r²SCAN+rVV10 run on hexagonal Cs2S [No. 194] finished: shear modulus = 9.2 GPa, Young's modulus = 24.1 GPa, Poisson ratio = 0.31, density = 4.47 g/cm³, hydrostatic bulk modulus = 20.1 GPa, universal anisotropy index = 1.1; vs observed: Cs2S (Pnma): density 4.15 g/cm³ (pycnometric), bulk modulus 6.7 GPa
r²SCAN run on hexagonal Cs3OBr [No. 194] finished: r2SCAN gap without the coupling = 2.30 eV
r²SCAN+rVV10 run on triclinic C14H28N2O4 [No. 2] finished: electron density of states mass = 21 m_e, effective density of conduction states at 300 K = 2.4e+21 per cm³, distance to the next conduction band = 2.11 eV, hole mass = 7.9 m_e, hole density of states mass = 13 m_e, effective density of valence states at 300 K = 1.2e+21 per cm³
HSE06 run on monoclinic Co2V2O7 [No. 12] finished: calculated least direct gap = 2.64 eV
r²SCAN+rVV10 run on orthorhombic MgSn2Sb2 [No. 36] finished: shear modulus = 14.6 GPa, Young's modulus = 38.7 GPa, Poisson ratio = 0.32, density = 5.89 g/cm³, hydrostatic bulk modulus = 32.7 GPa, universal anisotropy index = 1.6
r²SCAN shifted to the HSE06 gap run on Na2HfSeS2 [C2/m] finished: refractive index at 589 nm (at 7° from c) = 2.43, refractive index at 589 nm (along b) = 2.61, refractive index at 589 nm (nearly perpendicular to the bc plane) = 2.61
r²SCAN run on monoclinic Mg2RhGeSi [No. 12] (remark: metallic, and in good metals electrons carry most of the heat) finished: bulk over shear modulus = 2.11, longitudinal sound speed = 5.66 km/s, transverse sound speed = 3.05 km/s, mean sound speed = 3.40 km/s, Debye temperature = 394 K, minimum lattice thermal conductivity = 0.99 W/(m K)
r²SCAN run on monoclinic Ti5O [No. 15] finished: permittivity at 633 nm (ε1) = 2.5, permittivity at 633 nm (ε2) = 26